With r²SCAN, we obtain for trigonal Eu$_3$ZnNb$_2$O$_9$ in P$\bar{3}$m1, no. 164 a quadrupole coupling size (Nb) of 5.09 MHz and a highest NQR line (Nb) of 0.849 MHz. Calculations on orthorhombic Mn$_2$CuAl$_3$ in Cmmm, no. 65 with r²SCAN yield a quadrupole coupling size (Cu) of 16.4 MHz and a highest NQR line (Cu) of 8.56 MHz. Calculations on tetragonal BaMgZn$_2$Al in I$\bar{4}$m2, no. 119 with r²SCAN yield a quadrupole coupling size (Mg) of 2.51 MHz, a highest NQR line (Mg) of 0.754 MHz, a field gradient Vzz (Zn) of 3.09 ×10²¹ V/m², a field gradient's asymmetry (Zn) of 0.72, a quadrupole coupling size (Zn) of 9.10 MHz and a highest NQR line (Zn) of 2.52 MHz. Calculations on rhombohedral K$_3$Bi$_3$NpS$_8$ in R$\bar{3}$m, no. 166 with r2SCAN+rVV10 yield a quadrupole coupling size (Bi) of 58.1 MHz and a highest NQR line (Bi) of 8.89 MHz. With r2SCAN+U, we obtain for monoclinic Mg$_3$MnO$_2$(BO$_3$)$_2$ in C2/m, no. 12 a quadrupole coupling size (B) of 2.68 MHz and a highest NQR line (B) of 1.42 MHz. Calculations on orthorhombic SbSBr in Pnma, no. 62 with r2SCAN+rVV10 yield a quadrupole coupling size (S) of 10.4 MHz, a highest NQR line (S) of 5.93 MHz, a field gradient Vzz (Br) of -20.9 ×10²¹ V/m², a field gradient's asymmetry (Br) of 0.40, a quadrupole coupling size (Br) of 156 MHz and a highest NQR line (Br) of 80.1 MHz. With r2SCAN+rVV10, we obtain for tetragonal Tl$_2$GeBrCl$_3$ in I4mm, no. 107 a quadrupole coupling size (Br) of 76.5 MHz and a highest NQR line (Br) of 38.3 MHz. Calculations on monoclinic K$_3$Sc$_2$InO$_6$ in C2/m, no. 12 with r²SCAN yield a quadrupole coupling size (In) of 115 MHz and a highest NQR line (In) of 19.2 MHz. Calculations on monoclinic LiSbSeS in Cc, no. 9 with r²SCAN yield a quadrupole coupling size (Sb) of 310 MHz, a highest NQR line (Sb) of 92.7 MHz, a field gradient Vzz (Se) of -28.5 ×10²¹ V/m², a field gradient's asymmetry (Se) of 0.09, a field gradient Vzz (S) of 13.9 ×10²¹ V/m² and a field gradient's asymmetry (S) of 0.02. With r²SCAN, we obtain for tetragonal LaRuCuGa$_2$ in P4/nmm, no. 129 a quadrupole coupling size (Ru) of 134 MHz, a highest NQR line (Ru) of 40.3 MHz, a field gradient Vzz (Cu) of -0.75 ×10²¹ V/m², a field gradient's asymmetry (Cu) of 0.00, a quadrupole coupling size (Cu) of 3.99 MHz and a highest NQR line (Cu) of 2.00 MHz. With r²SCAN, we obtain for orthorhombic La$_2$InAl in Imm2, no. 44 a quadrupole coupling size (Al) of 5.50 MHz and a highest NQR line (Al) of 1.65 MHz. With r2SCAN+rVV10, we obtain for CuAu-ordered Ga$_2$SbAs in P$\bar{4}$m2, no. 115 a quadrupole coupling size (Sb) of 40.2 MHz, a highest NQR line (Sb) of 12.1 MHz, a field gradient Vzz (As) of -2.28 ×10²¹ V/m², a field gradient's asymmetry (As) of 0.00, a quadrupole coupling size (As) of 17.1 MHz and a highest NQR line (As) of 8.57 MHz. With r²SCAN, we obtain for monoclinic NbV$_2$Pd$_6$ in C2/m, no. 12 a quadrupole coupling size (V) of 4.12 MHz and a highest NQR line (V) of 0.860 MHz. With r²SCAN, we obtain for trigonal LaScTeO$_6$ in P$\bar{3}$1c, no. 163 a quadrupole coupling size (O) of 6.29 MHz and a highest NQR line (O) of 1.88 MHz. With r²SCAN, we obtain for monoclinic Rb$_2$LiLa(BO$_3$)$_2$ in P2$_1$/c, no. 14 a quadrupole coupling size (La) of 71.8 MHz and a highest NQR line (La) of 15.1 MHz. With r²SCAN, we obtain for trigonal YAgAu$_2$Al$_2$ in P$\bar{3}$m1, no. 164 a quadrupole coupling size (Al) of 7.57 MHz and a highest NQR line (Al) of 2.27 MHz. With r2SCAN+rVV10, we obtain for CsLiBaBr4 in P21/m a quadrupole coupling size (Li) of 0.035 MHz, a highest NQR line (Li) of 0.020 MHz, a field gradient Vzz (Ba) of -6.63 ×10²¹ V/m², a field gradient's asymmetry (Ba) of 0.84, a quadrupole coupling size (Ba) of 37.8 MHz and a highest NQR line (Ba) of 21.0 MHz. Calculations on tetragonal TiZnAl$_6$ in P4/mmm, no. 123 with r²SCAN yield a quadrupole coupling size (Zn) of 6.05 MHz and a highest NQR line (Zn) of 1.81 MHz. With r2SCAN+rVV10, we obtain for orthorhombic Ba$_2$ScAs$_2$ in Ibam, no. 72 a quadrupole coupling size (Sc) of 18.1 MHz, a highest NQR line (Sc) of 3.83 MHz, a field gradient Vzz (As) of 5.49 ×10²¹ V/m², a field gradient's asymmetry (As) of 0.55, a quadrupole coupling size (As) of 41.3 MHz and a highest NQR line (As) of 21.6 MHz. Calculations on tetragonal BaAg$_2$BiS$_4$ in I$\bar{4}$2m, no. 121 with r2SCAN+rVV10 yield a quadrupole coupling size (S) of 18.9 MHz and a highest NQR line (S) of 9.62 MHz. Calculations on Li2AcAlO4 in I-42m with r²SCAN yield a quadrupole coupling size (Al) of 0.500 MHz, a highest NQR line (Al) of 0.150 MHz, a field gradient Vzz (Ac) of -9.37 ×10²¹ V/m², a field gradient's asymmetry (Ac) of 0.00, a field gradient Vzz (O) of -0.93 ×10²¹ V/m² and a field gradient's asymmetry (O) of 0.82. Calculations on orthorhombic Ni$_2$Au$_2$In in Imma, no. 74 with r²SCAN yield a quadrupole coupling size (In) of 206 MHz and a highest NQR line (In) of 32.4 MHz. With r²SCAN, we obtain for Al2IrNiMn4 in P-4m2, tetragonal a quadrupole coupling size (Al) of 3.07 MHz and a highest NQR line (Al) of 0.863 MHz. With r²SCAN, we obtain for NbZnAl2 in I-4m2 a quadrupole coupling size (Zn) of 10.7 MHz and a highest NQR line (Zn) of 3.21 MHz. With r2SCAN+U, we obtain for MnV2O6 in C2/m a quadrupole coupling size (V) of 2.03 MHz and a highest NQR line (V) of 0.434 MHz. With r2SCAN+U, we obtain for orthorhombic RbVO(PO$_4$) in P2$_1$2$_1$2$_1$, no. 19 a quadrupole coupling size (V) of 8.30 MHz, a highest NQR line (V) of 1.77 MHz, a field gradient Vzz (P) of 1.25 ×10²¹ V/m² and a field gradient's asymmetry (P) of 0.43. Calculations on Rb2CrBr4Cl2 in Cmme with r2SCAN+U+rVV10 yield a quadrupole coupling size (Cl) of 22.5 MHz and a highest NQR line (Cl) of 11.2 MHz. Calculations on monoclinic CsNaThO$_3$ in P2$_1$/m, no. 11 with r²SCAN yield a quadrupole coupling size (Na) of 5.27 MHz, a highest NQR line (Na) of 2.78 MHz, a field gradient Vzz (Th) of 60.0 ×10²¹ V/m², a field gradient's asymmetry (Th) of 0.39, a quadrupole coupling size (Th) of 4511 MHz and a highest NQR line (Th) of 1316 MHz. With r2SCAN+rVV10, we obtain for trigonal CsRbZn$_2$As$_2$ in P$\bar{3}$m1, no. 164 a quadrupole coupling size (Rb) of 17.3 MHz, a highest NQR line (Rb) of 8.65 MHz, a field gradient Vzz (Zn) of 12.7 ×10²¹ V/m², a field gradient's asymmetry (Zn) of 0.00, a quadrupole coupling size (Zn) of 37.6 MHz and a highest NQR line (Zn) of 11.3 MHz. Calculations on tetragonal La$_2$Pt$_4$ZnSb$_3$ in P$\bar{4}$m2, no. 115 with r²SCAN yield a quadrupole coupling size (Zn) of 0.938 MHz and a highest NQR line (Zn) of 0.282 MHz. With r²SCAN, we obtain for tetragonal SrCoN in P4$_2$/mmc, no. 131 a quadrupole coupling size (Co) of 31.9 MHz, a highest NQR line (Co) of 6.72 MHz, a field gradient Vzz (N) of -1.66 ×10²¹ V/m², a field gradient's asymmetry (N) of 0.88, a quadrupole coupling size (N) of 0.819 MHz and a highest NQR line (N) of 0.794 MHz. With r²SCAN, we obtain for Ca3PtGa3Si2 in P-62m a quadrupole coupling size (Ga) of 25.0 MHz, a highest NQR line (Ga) of 12.6 MHz, a field gradient Vzz (Si) of -6.03 ×10²¹ V/m² and a field gradient's asymmetry (Si) of 0.00.